DFT-r2SCAN gives MgHfN<sub>2</sub> (R-3m, No. 166) (at 5 GPa) a volume change of -2.340 %.

DFT-HSE06 predicts that K<sub>6</sub>O<sub>2</sub>S (P-31m, No. 162) (at 3 GPa) has a volume change of -12.88 %.

r2SCAN+rVV10 predicts that 3R-MoTe<sub>2</sub> (R3m, No. 160) (at 3 GPa) has a volume change of -6.510 %.

r2SCAN+rVV10 predicts that TiSnPtSe<sub>6</sub> (P312, No. 149) (at 6 GPa) has a volume change of -12.56 %.